First-principles data

Compound & Symmetry & Method & Density of states N(E) averaged over approximately E$_{F}$ ± 0.2 eV [states/eV per atom] \\
\hline
Al1 Li1 Nb2 O6 & Pmm2 & r²SCAN & 0.342 \\